When a (111) film of CaCl2 (about 8 Å thick, with iodine in place of the outermost chlorine) is calculated with GGA-PBE, the ionization energy is 7.21 eV.